DFT results

Task: estimate the DFT-r2SCAN result for AsHf₂Ni₉ (P4/mmm).
Answer: As 4p PDOS per atom integrated over occupied states 3.8 and DOS-weighted average of E − E_F over occupied As 4p states -5.74 eV

Q: What does r2SCAN+U give for Cu₃O₁₄P₄Zn (P2₁/c)?
A: The Cu 3d PDOS per atom integrated over occupied states is 9.2, the centre of gravity of the occupied Cu 3d states with respect to the top of the valence band is -3.04 eV, the Zn 3d PDOS per atom integrated over occupied states is 9.9, the centre of gravity of the occupied Zn 3d states with respect to the top of the valence band is -5.13 eV, the P 3p PDOS per atom integrated over occupied states is 1.1 and the centre of gravity of the occupied P 3p states with respect to the top of the valence band is -5.48 eV.

Task: estimate the DFT-r2SCAN result for AsLaNRu (P4/nmm).
Answer: La 5d PDOS per atom integrated over occupied states 1.6, DOS-weighted average of E − E_F over occupied La 5d states -3.41 eV, La 4f PDOS per atom integrated over occupied states 0.2, DOS-weighted average of E − E_F over occupied La 4f states -2.47 eV, Ru 4d PDOS per atom integrated over occupied states 7.5 and DOS-weighted average of E − E_F over occupied Ru 4d states -2.67 eV

Q: What does r2SCAN+rVV10 give for C20H18FeO (P21)?
A: The O 2p PDOS per atom integrated over occupied states is 4.3 and the centre of gravity of the occupied O 2p states with respect to the top of the valence band is -4.88 eV.

Q: What does DFT-r2SCAN give for Al₂GaPd₅ (Pbam)?
A: The Pd 4d PDOS per atom integrated over occupied states is 9.3, the DOS-weighted average of E − E_F over occupied Pd 4d states is -3.68 eV, the Ga 4s PDOS per atom integrated over occupied states is 1.1, the DOS-weighted average of E − E_F over occupied Ga 4s states is -7.71 eV, the Ga 4p PDOS per atom integrated over occupied states is 2.2 and the DOS-weighted average of E − E_F over occupied Ga 4p states is -4.17 eV.

Task: estimate the r2SCAN+rVV10 result for AgTe₆W₆ (C2/m).
Answer: Ag 4d PDOS per atom integrated over occupied states 9.9, DOS-weighted average of E − E_F over occupied Ag 4d states -4.29 eV, W 5d PDOS per atom integrated over occupied states 5.0, DOS-weighted average of E − E_F over occupied W 5d states -2.66 eV, Te 5s PDOS per atom integrated over occupied states 1.8 and DOS-weighted average of E − E_F over occupied Te 5s states -11.35 eV

Task: estimate the DFT-r2SCAN result for Ba₃Cu₂O₆ (I4/mmm).
Answer: Ba 5p PDOS per atom integrated over occupied states 5.9, DOS-weighted average of E − E_F over occupied Ba 5p states -10.80 eV, Cu 3d PDOS per atom integrated over occupied states 9.1, DOS-weighted average of E − E_F over occupied Cu 3d states -3.48 eV, O 2p PDOS per atom integrated over occupied states 5.2 and DOS-weighted average of E − E_F over occupied O 2p states -2.16 eV

Q: What does DFT-r2SCAN give for CeGa₅Pd (P4/mmm)?
A: The Ce 5d PDOS per atom integrated over occupied states is 2.7, the DOS-weighted average of E − E_F over occupied Ce 5d states is -3.02 eV, the Ce 4f PDOS per atom integrated over occupied states is 1.1, the DOS-weighted average of E − E_F over occupied Ce 4f states is -0.48 eV, the Pd 4d PDOS per atom integrated over occupied states is 9.1 and the DOS-weighted average of E − E_F over occupied Pd 4d states is -4.24 eV.

Q: What does DFT-r2SCAN give for Ni₂ScSn (P6₃/mmc)?
A: The Sc 3d PDOS per atom integrated over occupied states is 1.9, the DOS-weighted average of E − E_F over occupied Sc 3d states is -2.01 eV, the Ni 3d PDOS per atom integrated over occupied states is 8.9, the DOS-weighted average of E − E_F over occupied Ni 3d states is -1.78 eV, the Sn 5s PDOS per atom integrated over occupied states is 1.4 and the DOS-weighted average of E − E_F over occupied Sn 5s states is -8.22 eV.

Q: What does r2SCAN+rVV10 give for bismuth oxide (Pbcn)?
A: The Bi 6s PDOS per atom integrated over occupied states is 1.7, the centre of gravity of the occupied Bi 6s states with respect to the top of the valence band is -8.55 eV, the Bi 6p PDOS per atom integrated over occupied states is 1.4, the centre of gravity of the occupied Bi 6p states with respect to the top of the valence band is -3.57 eV, the O 2p PDOS per atom integrated over occupied states is 5.0 and the centre of gravity of the occupied O 2p states with respect to the top of the valence band is -2.62 eV.

Task: estimate the DFT-r2SCAN result for HfIn₃Ti₃ (P6₃/m).
Answer: In 5p PDOS per atom integrated over occupied states 2.3 and DOS-weighted average of E − E_F over occupied In 5p states -3.01 eV

Q: What does DFT-r2SCAN give for Sn₃Ti₂ (Cmce)?
A: The Ti 3d PDOS per atom integrated over occupied states is 3.0, the DOS-weighted average of E − E_F over occupied Ti 3d states is -1.39 eV, the Sn 5s PDOS per atom integrated over occupied states is 1.5, the DOS-weighted average of E − E_F over occupied Sn 5s states is -7.39 eV, the Sn 5p PDOS per atom integrated over occupied states is 2.7 and the DOS-weighted average of E − E_F over occupied Sn 5p states is -3.09 eV.

Task: estimate the r2SCAN+U result for YbMn2O5 (Pbam).
Answer: Yb 5d PDOS per atom integrated over occupied states 1.1, DOS-weighted average of E − E_F over occupied Yb 5d states -4.07 eV, Yb 4f PDOS per atom integrated over occupied states 13.2, DOS-weighted average of E − E_F over occupied Yb 4f states -2.07 eV, Mn 3d PDOS per atom integrated over occupied states 4.8 and DOS-weighted average of E − E_F over occupied Mn 3d states -4.12 eV

Q: What does DFT-r2SCAN give for RhCuZn2 (Fm-3m)?
A: The Rh 4d PDOS per atom integrated over occupied states is 8.9, the DOS-weighted average of E − E_F over occupied Rh 4d states is -2.53 eV, the Cu 3d PDOS per atom integrated over occupied states is 9.8, the DOS-weighted average of E − E_F over occupied Cu 3d states is -3.35 eV, the Zn 3d PDOS per atom integrated over occupied states is 10 and the DOS-weighted average of E − E_F over occupied Zn 3d states is -7.53 eV.

Task: estimate the DFT-r2SCAN result for C₂N₇O₆Rb (P1̄).
Answer: O 2p PDOS per atom integrated over occupied states 4.3 and centre of gravity of the occupied O 2p states with respect to the top of the valence band -3.74 eV

Q: What does DFT-r2SCAN give for Ag₂In₉Y₃ (Immm)?
A: The Y 4d PDOS per atom integrated over occupied states is 2.1, the DOS-weighted average of E − E_F over occupied Y 4d states is -2.02 eV, the Ag 4d PDOS per atom integrated over occupied states is 9.7, the DOS-weighted average of E − E_F over occupied Ag 4d states is -5.52 eV, the In 5s PDOS per atom integrated over occupied states is 1.1 and the DOS-weighted average of E − E_F over occupied In 5s states is -6.16 eV.

Task: estimate the DFT-r2SCAN result for HgRu₄Sc₅ (P4/mmm).
Answer: Sc 3d PDOS per atom integrated over occupied states 1.8, DOS-weighted average of E − E_F over occupied Sc 3d states -1.85 eV, Ru 4d PDOS per atom integrated over occupied states 7.6, DOS-weighted average of E − E_F over occupied Ru 4d states -1.80 eV, Hg 5d PDOS per atom integrated over occupied states 9.9 and DOS-weighted average of E − E_F over occupied Hg 5d states -7.86 eV

Q: What does DFT-r2SCAN give for Au₃Ca₇ (P6₃mc)?
A: The Au 5d PDOS per atom integrated over occupied states is 9.9 and the DOS-weighted average of E − E_F over occupied Au 5d states is -4.90 eV.

Task: estimate the DFT-r2SCAN result for BaGdO3 (Imma).
Answer: O 2p PDOS per atom integrated over occupied states 4.9 and DOS-weighted average of E − E_F over occupied O 2p states -1.55 eV

Task: estimate the DFT-r2SCAN result for Mg3In6Ga2 (I4/mmm).
Answer: In 5s PDOS per atom integrated over occupied states 1.2, DOS-weighted average of E − E_F over occupied In 5s states -5.35 eV, In 5p PDOS per atom integrated over occupied states 2.2, DOS-weighted average of E − E_F over occupied In 5p states -3.27 eV, Ga 4s PDOS per atom integrated over occupied states 1.2 and DOS-weighted average of E − E_F over occupied Ga 4s states -6.40 eV

Task: estimate the DFT-r2SCAN result for Al₈CaMg₃ (P3m1).
Answer: Al 3p PDOS per atom integrated over occupied states 2.5 and DOS-weighted average of E − E_F over occupied Al 3p states -3.56 eV

Task: estimate the DFT-r2SCAN result for Au₄BaSn₄ (C2/m).
Answer: Sn 5p PDOS per atom integrated over occupied states 2.8 and DOS-weighted average of E − E_F over occupied Sn 5p states -3.25 eV

Q: What does DFT-r2SCAN give for LuO₉Ru₃ (P2₁/m)?
A: The O 2p PDOS per atom integrated over occupied states is 4.8 and the centre of gravity of the occupied O 2p states with respect to the top of the valence band is -3.92 eV.

Q: What does r2SCAN+U give for Al₃FeO₈Zn₂ (R3̄m)?
A: The Zn 3d PDOS per atom integrated over occupied states is 9.9, the centre of gravity of the occupied Zn 3d states with respect to the top of the valence band is -4.48 eV, the Fe 3d PDOS per atom integrated over occupied states is 5.6, the centre of gravity of the occupied Fe 3d states with respect to the top of the valence band is -5.77 eV, the Al 3p PDOS per atom integrated over occupied states is 0.7 and the centre of gravity of the occupied Al 3p states with respect to the top of the valence band is -4.35 eV.